Calculated properties

formula & symmetry & theory & remark & enthalpy of formation at 298 K (harmonic approximation) [eV/atom] \\
\hline
Nb$_{3}$B$_{2}$ & P4/mbm & RPBE//rev-vdW-DF2 & not checked against measurements & -0.665 \\